Computed values

SnHf2S6, atomically thin sheet / DFT (PBEsol) / hole eff. mass (directional harmonic avg.): 0.396 m₀
ZrTe2 (space group P-3m1), atomically thin sheet, 1 layer / DFT-LDA / workfunction: 5.10 eV
Zn2CdS3 (space group I-4m2) / GLLB-SC / theoretical bandgap energy: 2.85 eV
GaAl2P3 (space group I-4m2), (100) surface, 3.9 Å film / DFT (PBE) / E_vac − E_VBM: 5.88 eV
beta-ThCl4 (110), 11.9 Å film / r2SCAN meta-GGA / γ_surf: 0.29 J/m²
GeCSi6 (space group Cm) / DFT (PBEsol) / V/N: 17.9 Å³ per atom
FeNi6Sb (space group P4/mmm), neutral Fe vacancy, 32-atom cell, from the pure elements / DFT (PBEsol) / energy of formation: 1.88 eV
PdBaLiH3 (space group P6_3/mmc) / DFT (PBEsol) / C33: 119.6 GPa / C44: 9.37 GPa / ω_max(Γ) of the simulation cell: 1501 cm-1 / νH: 0.306 / longitudinal wave velocity of the polycrystalline aggregate: 3.768 km s⁻¹ / transverse elastic wave velocity in the polycrystal: 1.993 km s⁻¹
orthorhombic WTe2, atomically thin sheet, 2 layers / r2SCAN+rVV10 / density of states N(E) averaged over approximately EF ± 0.2 eV: 0.150 states/eV per atom
SnNiCuAg (100) (space group Pmn2_1), 6.7 Å film / DFT (PBE) / mean NN distance: 2.671 Å / separation of the film's two opposite outermost atomic planes: 4.832 Å / separation of the closest pair of atoms: 2.617 Å
ZrMoCN (space group P3m1) / DFT-LDA / lattice parameter a: 2.999 Å / lattice parameter c: 5.511 Å / crystallographic density Dx: 8.246 g/cm3 / mean NN distance: 2.178 Å / separation of the closest pair of atoms: 2.137 Å
PbSnO2 (space group P4mm), sheet, 1 layer / rev-vdW-DF2 / energy of cleavage: 0.44 J/m²
Cu2O (space group Pn-3m), neutral O vacancy, 24-atom cell, O-rich / DFT (PBEsol) / energy of formation: 2.19 eV
tetragonal Pt2Si (100), 7.9 Å film / DFT (PBEsol) / mean NN distance: 2.431 Å / separation of the film's two opposite outermost atomic planes: 5.996 Å / separation of the closest pair of atoms: 2.407 Å
B1 PbTe (110), 4.6 Å film / HSE06@PBE / theoretical Eg (direct): 1.770 eV [experiment: bulk PbTe (rocksalt, Fm-3m): smallest direct gap 0.32 eV (300 K)]
ordered InP0.5As0.5 (001) (space group P2_13), 7.4 Å film / r2SCAN meta-GGA (remark: doubtful: the cells may differ in a second way, such as a distortion that only some of them made, so their differences needn't come from the stated change) / γ_surf: 0.31 J/m²
B27 TiSi, Ge_Si defect, 25% Ge / DFT (PBE) / density of states N(E) averaged over approximately EF ± 0.4 eV: 0.409 states/eV per atom
FeSi-type RuSi (001), 11.7 Å film / PBE+D2 (remark: doubtful: it includes the strain energy of another functional's geometry) / γ_surf: 2.76 J/m²
RuPd2NiGe2 (space group P-4m2), neutral Ni vacancy, 24-atom cell / DFT-LDA / density of states N(E) averaged over approximately EF ± 0.4 eV: 0.534 states/eV per atom
Fe2As (001) (space group P4/nmm), 5.8 Å film / revPBE / density of states N(E) averaged over approximately EF ± 0.2 eV: 0.711 states/eV per atom / spin polarisation of the electronic states near the Fermi level: -17.80 % / maximum atom-resolved spin moment: 2.386 Bohr magnetons
rhombohedral BiFeO3 (space group R3c), neutral Fe vacancy, 30-atom cell / r2SCAN+rVV10 / total spin moment per cell: 2 Bohr magnetons / maximum atom-resolved spin moment: 3.748 Bohr magnetons
InAs, (110) film, about 11 Å thick, with N for the outermost As / DFT (PBEsol) / mean NN distance: 2.365 Å / vertical height h between the lowest and highest atoms: 7.303 Å / dNN between a substituted site and the rest of the film: 2.127 Å
HfB2 (space group Cmmm) / RPBE / density of states N(E) averaged over approximately EF ± 0.4 eV: 0.094 states/eV per atom
RuCuAl2 (space group P4/mmm), Cd substituting for Al, 1 in 16 / DFT-LDA / density of states N(E) averaged over approximately EF ± 0.4 eV: 0.392 states/eV per atom
Ga2InSb3 (100) (space group Imm2), 4.4 Å film / DFT (PBEsol) / E_vac − E_VBM: 4.82 eV
ordered In0.25Ga0.75Sb (space group R3m), Hg_Ga defect (site 2 of 3), 1 in 12 / PET-OMAD-S (machine-learned potential) / substitution energy E_sub: 0.71 eV
HfSn2S5Se (space group Cm), sheet, 1 layer / rev-vdW-DF2 (remark: doubtful: it includes the strain energy of another functional's geometry) / enthalpy of formation: -0.73 eV per atom
Ta3BaO6 (space group R3m), Hf_Ta defect, 16.7% Hf / DFT (PBEsol) / lattice parameter a: 12.19 Å / lattice parameter c: 2.866 Å / average nearest-neighbor distance at the 6-coordinate dopant site: 2.186 Å / atomic volume change ΔΩ/Ω0: 0.972 %
Hf3NbN4 (space group C2/m) / DFT (PBE) / V/N: 11.5 Å³ per atom
Mo2Co2Ni (space group I4/mmm) / PET-OMat-S (machine-learned potential) / lowest Γ-point phonon frequency excluding acoustic modes (imaginary reported as negative): 83.73 cm-1
half-Heusler CoNbSb, Sn_Sb defect, 1 in 8 / DFT (PBEsol) / density of states N(E) averaged over approximately EF ± 0.4 eV: 1.246 states/eV per atom
Ga3PAsSb (11-20) (space group P3m1), 6.2 Å film / DFT (PBE) / γ_surf: 0.52 J/m²